Computed values

an O vacancy with added H near the interface of amorphous SiO2 on amorphous InGaZnO4 (model 2), 3.4 Å into the amorphous InGaZnO4 from interface 2 by HSE06 (remark: one site in one model; includes a wider rearrangement of the stack; a lower structure may be missing; the passivant doesn't stay bonded at the defect; not checked against measurements) => H binding energy at fixed charge state q = +2 (free-atom reference, positive = bound) 3.00 eV
parallel-aligned SnS2 homobilayer with AbC/AbC registry, sites labeled bottom to top, uppercase for anions and lowercase for cations by LDA (remark: not checked against measurements) => VBM energy with the top-side vacuum level set to zero -6.824 eV, E_CBM − E_vac (top side) -5.433 eV
amorphous phase of In-Ga-Zn-O with 1:2:1 cation stoichiometry, O atom (bonded to 2 In and 1 Ga; 2.81 Å from the defect) at an O vacancy holding one H (charge +1; as H on metal; the missing O was bonded to 2 In and 1 Ga; nearest metals In at 2.0 Å, In at 2.1 Å, Ga at 3.0 Å, In at 3.3 Å and Zn at 3.3 Å) by HSE06 on r2SCAN geometries (remark: such values missed their lab check; a learned potential made the glass) => ¹⁷O quadrupolar coupling constant C_Q 3.36 MHz
silicon oxycarbide (amorphous, 9 at% C, 0 at% H, model formula Si42C10O64), reaction Si-C + NH3 → Si-NH2 + H-C of one molecule with one Si-C bond, at a representative 1.89 Å Si–C bond, with the attacked Si coordinated by 3 O and 1 C, and the leaving C by 4 Si at 107°, 114° and 117° to that bond by r2SCAN+rVV10 (remark: this method missed its lab check on reaction energies; the glass is a bond-switching model) => ΔGr (T = 25 °C, pi = 1 bar for every gas) 2.23 eV, ΔGr (T = 400 °C, pi = 1 bar for every gas) 2.88 eV, ΔGr (T = 900 °C, pi = 1 bar for every gas) 3.70 eV
GaN (wurtzite), Gd content 16.7% of cation sites, (0001) film, +3% biaxial strain, Ga40Gd8N48 SQS cell, homogeneous polarization switching via the h-BN-like structure by r2SCAN (remark: not checked against measurements) => polarization switching barrier 340.2 meV per formula unit, total energy change on polarization reversal with the dopant configuration frozen 1.2 meV per formula unit
c-elemental silicon, tin-indium pair (Sn_Si–In_Si), charge 0, spin 1/2, about C3v symmetry, nucleus: Si with 4 Si at 2.34 to 2.36 Å, 6.14 Å from the atom with the most spin, mean of 3 alike by HSE06 (remark: the isotropic part lacks core polarization) => ²⁹Si A-tensor principal component of least magnitude -4.13 MHz, ²⁹Si principal hyperfine coupling constant (intermediate in magnitude) -4.56 MHz, silicon-29 hyperfine interaction along the principal axis of strongest coupling -15.8 MHz
hexagonal indium(III) nitride (P63mc), Ge substituting for N at the I1 intrinsic stacking fault on (0001), q = -1 by HSE06 on r2SCAN geometries (remark: not checked against measurements) => dopant segregation energy at the site closest to the fault plane, taken from the side of the polar fault with the lower dopant energy, negative values meaning segregation is favored -0.096 eV
atomic Cl adsorbed on Rh(111) precovered with 7.9 CO per nm², 1.01 nm² cell by rev-vdW-DF2 => minimum adsorbate–surface Cl–Rh distance 2.42 angstrom
bare (100) face of TiN, reaction MoOCl4 → MoOCl3* + Cl* at a full inhibitor layer of ethanol (bound by EtOH → C2H5O* + ½ H2; 6.7 per nm²), surface cell area 1.78 nm² by rev-vdW-DF2//r2SCAN+rVV10 (remark: not checked against measurements; the adsorbed precursor is ionized, so this holds only at about one per cell) => ΔE‡ (from the adsorbed state) 0.91 eV
Si-O bond breaking by HF (aqueous, SiO_xN_y cluster model Si(NH2)(OH)2-OSiH3), associative pathway, 3 additional explicit waters, etchant concentration 1 mol/L by ωB97M-V/C-PCM//B3LYP-D4 (remark: this method missed its lab check) => free energy of the pre-reaction complex with respect to the isolated reactants at 25 °C 6.7 kJ/mol, Gibbs free energy of the first transition state (Si-F bond formation) relative to the separated reactants at 25 °C 17.3 kJ/mol, ΔG(INT1, adduct) at 25 °C relative to separated reactants -40.8 kJ/mol, Gibbs free energy of TS2 (Si–O bond formation) relative to the separated reactants at 25 °C 3.2 kJ/mol, Gibbs free energy change from the separated reactants to the second intermediate, an adduct, at 25 °C -1.9 kJ/mol, ΔG(separated reactants → TS3) at 25 °C with 3 H transfers in TS3 38.8 kJ/mol
Si2N2O on (001) silicon, N atom (bonded to 3 Si at 1.73 to 1.78 Å; 0.4 Å into the Si from the interface) in a stack by PBEsol ΔSCF on HSE06 geometries (remark: atoms' shifts narrowly missed their lab check; one small model of the interface; includes this model's interface dipole) => core-level shift (CLS) of N 1s from its mean binding energy at interior sites of the amorphous Si2N2O -0.51 eV, ΔEB(N 1s, initial state) relative to the amorphous Si2N2O interior mean 0.21 eV, ΔBE(N 1s) from final-state screening (vs. a-Si2N2O interior average) -0.72 eV
gas-phase dissociative electron attachment e⁻ + MoCp(NH2) → Mo(NH2)⁻ + Cp by r2SCAN-D4//ωB97X-D3(BJ) (remark: not checked against measurements) => thermodynamic threshold (T = 0 K) 3.18 eV